DFT results

HSEsol gives Sb_Te (next to 3 Cd and 1 Mg) in trigonal magnesium cadmium telluride (MgCdTe2) (P3m1, No. 156) (on 1 of 18 sublattice sites) a calculated widest gap near the Fermi level of 1.364 eV and a largest spin moment on one atom of 0.214 μB.

PBE+D3 predicts that a 2D sheet of copper aluminum sulfide (CuAl2S4) has a density of states within about 0.4 eV of the Fermi level of 0.375 states/eV per atom.